First-principles data

| crystal | symmetry | theory | total magnetic moment per atom [μ_B/atom] |
|---|---|---|---|
| Gd₂SeBr₂ | R3̄m | r²SCAN+D4 | 0.00 |
| Cu2GeSe2S | Imm2 | r²SCAN | 0.00 |